r2SCAN predicts that CsNaPH (112̄0) in No. 156 (film 20.3 angstroms in thickness) has an ionization potential (IP) of 2.96 eV.
rev-vdW-DF2 predicts that CuIrS₂ (112̄0) in No. 166 (film 10.7 angstroms in thickness) has an ionization potential (IP) of 5.32 eV.
HSE06 gives Ag₂HgSiS₃Te (010) in No. 8 (film 7.9 angstroms in thickness) an ionization potential (IP) of 6.41 eV.
MS-PBEl gives an isolated sheet of AuPS₂ in No. 6 (2 ML) (remark: doubtful) an ionization potential (IP) of 4.62 eV.
r2SCAN+D3(BJ) gives a sheet of Pt2S3Se in P2/m (2 layers) an ionization potential (IP) of 5.72 eV.
r2SCAN predicts that Rb₂TeO₂F₄ (110) in No. 12 (film 20.7 angstroms in thickness) has an ionization potential (IP) of 5.96 eV.
r2SCAN+SOC predicts that TlHfS₂F (010) in No. 11 (film 7.3 angstroms in thickness) has an ionization potential (IP) of 6.14 eV.
r2SCAN predicts that BaAgSbSe₃ (001) in No. 11 (film 9.0 angstroms in thickness) has an ionization potential (IP) of 5.54 eV.
HSE12s gives a Br-for-I substitution (Br_I) (next to 2 Mg and 1 Sr) in a sheet of SrMg₂I₆ (1-in-18 replacement) an ionization potential (IP) of 7.26 eV.
HSE06 gives the (100) surface of Cu2SiS3 in Cmc21 (16.2 Å film) an ionization potential (IP) of 5.87 eV.
HSE06 predicts that GaPbIO₆ (112̄0) in No. 149 (film 7.8 angstroms in thickness) has an ionization potential (IP) of 7.99 eV.
HSE12 predicts that LiBaGaP₂ (100) in No. 12 (film 16.2 angstroms in thickness) has an ionization potential (IP) of 3.78 eV.